Calculated properties

Within RPBE on r²SCAN geometries, Al interstitial migration in orthorhombic titanium monosilicide [Pnma] (setting with b shortest and a longest) (remark: not checked against measurements) is found to have a migration barrier (along [100]) of 2.09 eV, a migration barrier (in all three dimensions) of 2.19 eV, a solution energy at the highest saddle (against bulk Al) of 6.06 eV, an energy of the true interstitial above the lowest form, where it takes a host atom's site of 0.54 eV and a migration barrier as a true interstitial, never resting on a host atom's site of 1.66 eV.

Vacancy-mediated migration of Au in hexagonal tungsten monocarbide [P-6m2] (substitutional on the C site, paired with V_C) was studied in optB86b-vdW on r²SCAN geometries (remark: not checked against measurements; an upper bound; activation energies built on it missed their lab check), where its migration barrier (within the (001) plane) equals 3.90 eV, its upper bound on the migration barrier (in all three dimensions) equals 4.87 eV and its top of the highest hop in which the guest moves (above the lowest guest-vacancy pair) equals 1.99 eV.